DFT results

VTa2CN2 (space group Pm) | PET-OMAD-S (machine-learned potential) | formation energy -0.86 eV per atom
AlGa3Sb3As (space group Cm) | SCAN (remark: doubtful: it includes the strain energy of another functional's geometry) | formation energy -0.23 eV per atom
SrPtAs2 (space group P2/m) | optB88-vdW | formation energy -0.84 eV per atom
Hg2CdBeTe4 (space group P-42m) | DFT (PBEsol) | formation energy -0.23 eV per atom
SrGe2 (space group I4_1/amd) | DFT (PBEsol) | formation energy -0.52 eV per atom
Ga2Fe (space group Pmmm) | BLYP | formation energy -0.12 eV per atom
InAl4Sb5 (space group Cm) | AM05 | formation energy -0.08 eV per atom
Au2Te2Se (space group C2/m) | HSE06 hybrid DFT | formation energy 0.07 eV per atom
BaS2 (space group I4/mcm) | DFT-LDA | formation energy -1.56 eV per atom
Mg5S2Te3 (space group I-4m2) | PBEsol+D3(BJ) | formation energy -1.02 eV per atom
CuPSe (space group Pmn2_1) | DFT-LDA (remark: doubtful: it includes the strain energy of another functional's geometry) | formation energy -0.02 eV per atom
PtZrGe (space group P6_3mc) | DFT-LDA | formation energy -1.02 eV per atom